Simulation summary

Task: estimate the r²SCAN result for LuSeF in Cmcm.
Answer: energy relative to the P4/nmm phase -57.23 meV per atom